Simulation summary

1. Hf₂CrAg in P4/mmm: DFT (PBEsol) V/N 17 A^3/atom
2. Y6In3O2 in I4/mmm: MACE-MPA-0 (machine-learned potential) V/N 25 A^3/atom
3. Mg₄SSe₂Te in I4̄2m: DFT (PBEsol) V/N 27 A^3/atom
4. Sn₃SeTe₂ in I4/mmm, +1.5% uniaxial strain along [001]: MS-B86bl V/N 31 A^3/atom